Q: What does r2SCAN+rVV10 give for wurtzite ZnO alloyed with Na and In at 25% and 25% of the cation sites, respectively (unstressed, one Zn₂₄Na₁₂In₁₂O₄₈ SQS, +P to −P along the lowest unconstrained path located, 48 f.u. switched) (remark: not checked against measurements)?
A: The ferroelectric switching barrier is 2.2 meV per formula unit.